[r²SCAN] Ca2NbN3 (space group C2/c, monoclinic): formation enthalpy = -1.43 eV per atom